First-principles data

Compound  Space group  System  Functional  Result
FeNi12Pt3  P4/mmm  at a pressure of 4 GPa  PBEsol  density of states within about 0.4 eV of the Fermi level 1.345 states/eV per atom; spin polarisation near the Fermi level -46.92 %; largest spin moment on one atom 2.800 μB
PtW8  I4/mmm  -  SevenNet-l3i5 (machine-learned potential)  volume 16 Å³ per atom